NiPd3In2 (P-3m1)
functional: PET-OMat-S (machine-learned potential)
remark: without LO-TO splitting
highest optical phonon frequency at Γ: 186 cm^-1

Fr2MoOI5 (I4mm), -4.5% uniaxial strain parallel to [110]
functional: HSE06
remark: not the ground state
magnetization M: 0.1 μ_B/atom